With optB88-vdW, we obtain for Cu3HfSe2S2 (Cmm2) (remark: doubtful: it includes the strain energy of another functional's geometry) an enthalpy of mixing ΔH_mix from the P-43m end members HfCu3S4 and HfCu3Se4 of -5.806 meV per atom.